Computed values

orthorhombic KAlTe2 (#38) by r2SCAN+rVV10 => electronic DOS in a window of about ±0.2 eV centered on the Fermi energy 0.413 states/eV per atom, mean Fermi speed 6.031 10⁵ m/s
rhombohedral PtNi3Al4 (#146) by DFT-r2SCAN (remark: doubtful) => electronic DOS in a window of about ±0.2 eV centered on the Fermi energy 0.237 states/eV per atom